First-principles data

formula & symmetry & functional & energy of mixing from InAlSb2 and InGaSb2 in the P-4m2 structure [meV/atom] \\
\hline
In2AlGaSb4 & P-42m & DFT-PBEsol & 1.360 \\